| crystal | space group | system | theory | a [angstrom] | cell length c [angstrom] | average distance from the dopant site to its 12 nearest neighbors [angstrom] | relative change in volume per atom [%] |
|---|---|---|---|---|---|---|---|
| Ir₈In | I4/mmm, no. 139 | Cu substituting for Ir (CuIr) (next to 2 In and 10 Ir), 1-in-24 replacement | r²SCAN | 8.267 | 3.887 | 2.760 | -0.375 |